Computed values

According to RPBE + dilute-defect thermodynamics, tetragonal moly disilicide [I4/mmm] (0.2 at.% excess Mo) (remark: the same calculation in r2SCAN missed its lab check on diffusion in compounds; may not be converged with the cell's size) has an effective activation energy at 300 °C of diffusion by the Si vacancy, formation plus migration (in the basal plane) of 1.35 eV, an effective activation energy at 300 °C of diffusion by the Mo antisite-vacancy pair, formation plus migration (in the basal plane) of 1.18 eV and an effective activation energy at 300 °C of diffusion by the Si interstitial, formation plus migration (in the basal plane) of 6.49 eV.